Crystal & Space group & Case & Functional & Remark & Result \\
\hline
VHfS2Se2 & Cm, #8 & nanosheet, 1-layer-thick film & PET-OMat-S (machine-learned potential) & doubtful: it includes the strain energy of another functional's geometry & formation energy from the elements -1.06 eV per atom \\
NiCo3 (111) & Pm-3m, #221 & film thickness 8.0 Å & PBEsol & - & surface energy 2.48 J/m² \\
Sc3Pd2NiSn3 & P31m & In substituting for Sn, 1 in 9 & HSEsol & - & density of states N(E) averaged over approximately EF ± 0.4 eV 0.254 states/eV per atom \\
SnNiPd & - & (010) slab, ≈9-Å-thick layer with the outermost Pd substituted by Au, indices in the ordered crystal's lattice basis & PBEsol & - & density of states N(E) averaged over approximately EF ± 0.2 eV 0.470 states/eV per atom \\